Computed values

amorphous Ga2O3, Ga atom (with a share of the trapped electrons; neighbours O at 1.81, 1.91 and 1.96 Å; nearest metal Ga at 2.48 Å; 1.55 Å from the defect) at an O vacancy (charge 0; the missing O was bonded to 4 Ga; nearest metals Ga at 1.5 Å, Ga at 1.8 Å, Ga at 2.3 Å, Ga at 2.3 Å and Ga at 3.4 Å) / LAK ΔSCF on r²SCAN geometries (remark: not checked against measurements; a learned potential made the glass) / core-level Ga 2p binding-energy shift (relative to its element's mean in the defect-free film): -0.90 eV
InGaZnO4 (amorphous), Ga atom (neighbours O at 1.87, 1.88, 1.90 and 1.95 Å; nearest metal In at 3.01 Å; 2.47 Å from the defect) at interstitial H (charge +1; as a hydroxyl; nearest metals Ga at 2.5 Å, In at 2.6 Å, In at 2.8 Å, Zn at 2.8 Å and Ga at 2.8 Å) / LAK ΔSCF on r²SCAN geometries (remark: not checked against measurements; a learned potential made the glass; without the cell's charged background, about 0.2 eV higher per unit of positive charge) / core-level Ga 2p binding-energy shift (relative to its element's mean in the defect-free film): 0.66 eV